DFT results

With r2SCAN+rVV10, we obtain for the band of the O-H stretch of weakly hydrogen-bonded OH bonded to Si (the higher in wavenumber of 2 such; 3 modes per cell) at the reacting site after the step O-SiMe3* + [AlMe2(OiPr)]2 → O-Al2Me3(OiPr)2* + SiMe4 (earlier: SiMe3(NMe2) binds at O-H and loses NMe2 as HNMe2) on (101) surface of α-cristobalite SiO2 with 4.9 Q³ silanols/nm² (in-plane cell area of 1.6 nm²) (remark: such values missed their lab check in r2SCAN+rVV10; the product may have lower forms) an intensity-weighted centroid of the harmonic frequencies of 3751 cm^-1 and an ω_harm (D in place of H) of 2732 cm^-1.